DFT results

1. one Ti atom on free-standing monolayer h-BN with a single B vacancy, at 6% biaxial tension: RPBE on r2SCAN+rVV10 geometries (remark: the same calculation in r2SCAN+rVV10 missed its lab check) energy of the lowest-energy site referenced to the adatom on the pristine sheet -10.77 eV, saddle-point energy for permeation through the sheet, relative to an adatom on the pristine sheet -10.45 eV
2. reaction MoH2Cp2* + O* → MoH2(Cp)* + cyclo[CH(O)CHCHCHCH]* on Mo(321): harmonic transition-state theory on r2SCAN+rVV10//rev-vdW-DF2 (remark: the same calculation in rev-vdW-DF2 missed its lab check on barriers; an adsorbate's ring lies on the surface, and has nearly left its metal; the path's real top is probably higher; only an estimate, as no saddle converged) log10 of the forward rate constant in s⁻¹ at 200 °C, per site at unit coverages -13.5, log10 of the forward rate constant in s⁻¹ at 300 °C, per site at unit coverages -8.9, log10 of the forward rate constant in s⁻¹ at 400 °C, per site at unit coverages -5.6
3. α-Al2O3 [R-3c], Si on Al's site next to Y on Al's site, charge +1: r2SCAN (remark: such values missed their lab check, which had only other elements) initial-state Al 2p core-level binding-energy shift relative to the perfect crystal, averaged over 2 atoms 2.9 Å from the defect center 0.43 eV, initial-state Al 2p core-level binding-energy shift relative to the perfect crystal, averaged over 3 atoms 3.0 Å from the defect center 0.36 eV
4. MgZnO2(Pmc21):Mo_Zn 12.5%, 2.6×10²¹ cm⁻³, long-range-ordered alloy, q = 0 dopant with periodic images, r2SCAN lattice of the undoped host, site point group m, no SOC: LAK on r2SCAN geometries (remark: not checked against measurements; the host is distorted throughout the cell; another form is close in energy, and other methods may prefer it; the valence band edge is ill-defined) mean energy of the second-lowest majority-spin Mo d level in the conduction band relative to the VBM 5.64 eV, second-lowest majority-spin Mo d resonant band minimum in the conduction band relative to the VBM 4.51 eV, top of the second-lowest spin-majority Mo d sub-band lying in the conduction band relative to the valence band maximum 7.46 eV, occupation of the second-lowest majority-spin Mo d level in the CB 0.0 %, Mo weight of the second-lowest majority-spin Mo d level in the CB 40 %
5. an O vacancy near the interface of SiO2 on the polar faces of 4H-SiC (model 4), 3.3 Å into the amorphous SiO2 from interface 1, the Si face, (0001), of 4H-SiC against SiO2, total charge 0, reaction: Si-Si + a free H atom → Si• + H-Si, or a bridge of H: HSE06 (remark: one path at one site in one model; may include a change elsewhere in the stack; not checked against measurements) saddle-point energy relative to the neutral site and a free H atom 0.06 eV, E_final (ref. neutral site + isolated H atom) -2.20 eV
6. In vacancy near the interface of HfO2 on In-terminated InAs(001), 0.2 Å deep in InAs from its bottom cation-terminated (001) interface with HfO2 (interface 2), site with 2 As and 3 O nearest neighbors: HSE06 (remark: one site in one model; one charge is only metastable; includes a wider rearrangement of the stack; the defect moves or rebonds away from this site; this method missed its lab check) vertical charge transition level above the InAs VBM (charge -2 → -1) 0.35 eV, reorganization energy in the final charge state, q = -2 → -1 0.33 eV, ΔQ between the relaxed geometries of charge states -1 and -2 5.6 amu^½ Å
7. Zr substituting for Ni at the Σ5 (210)[001] symmetric tilt grain boundary in CsCl-type NiAl, one Zr atom per 0.37 nm² of boundary, pulled along its normal at 0 K with the lateral lattice held, 88-site bicrystal 5.7 Å across at its narrowest with boundaries 14 Å apart, strain counted from the clean bicrystal's length, tension positive: RPBE normal component of stress at 0% extension -6.1 GPa, normal component of stress at 3% extension -0.3 GPa, normal component of stress at 6% extension 4.1 GPa, normal component of stress at 9% extension 8.1 GPa
8. MoSi2 [I4/mmm], added Ge atom, having taken the site of one Si, which it pushed off: r2SCAN magnetic moment on the Ge atom 0 μ_B, defect relaxation volume 21.3 Å3, shortest germanium-silicon distance 2.53 Å, shortest germanium-molybdenum distance 2.57 Å
9. thin-film GaN(0001) capacitor (wurtzite phase, SrO-terminated SrVO3(001) electrodes, short-circuited), 8 cation planes thick, cubic perovskite SrVO3 strained to fit the film, abrupt single-domain model, planes counted from the interface that the polarization points away from: r2SCAN+rVV10 (remark: not checked against measurements; an electrode reconstructed) out-of-plane polar offset Δz(cation–anion) at cation plane 7 0.59 Å, out-of-plane polar offset Δz(cation–anion) at cation plane 8 0.57 Å
10. Si(111), with one OH on each top Si atom, Cl atom (in Cl3Zr; bonded to Zr; one of 3 alike) of reacted ZrCl4 (split into Cl3Zr (on O) and Cl (with no bond to the surface)), coverage 0.87 per nm²: r2SCAN ΔSCF on r2SCAN+rVV10 geometries (remark: not checked against measurements; an idealized termination; other products may be lower) E_B(Cl 2p3/2) − E_B(Cl 2p3/2, Cl bonded to Zr in ZrCl4 gas) -2.86 eV, initial-state term of ΔE_B(Cl 2p3/2) relative to Cl attached to Zr in ZrCl4 gas -1.57 eV, screening contribution to the Cl 2p3/2 binding energy shift with respect to Cl bound to Zr in gaseous ZrCl4 -1.29 eV
11. β-Si3N4(0001) with 6.0 NH2 and 6.0 NH per nm², N atom (in C6H18HfN3; bonded to 2 C and Hf; accepting an H bond from N; one of 3 alike) of the adsorbed product of the step N-H* + HfCp(NMe2)3 → N-Hf(NMe2)3* + CpH, coverage 0.67 per nm²: HSE06 ΔSCF on r2SCAN+rVV10 geometries (remark: not checked against measurements; the product may have lower forms) core-level shift of N 1s, referenced to N bonded to 2 C and Hf in isolated HfCp(NMe2)3, mean of 3 such atoms -1.50 eV
12. (Zn, Sn) co-doped layered hexagonal GaN with 8.33% Zn and 8.33% Sn on the cation sites, layers held flat, zero stress, one Ga40Zn4Sn4N48 special quasirandom structure (SQS): r2SCAN+rVV10 volume per cation 22.87 Å3, c/a ratio 1.425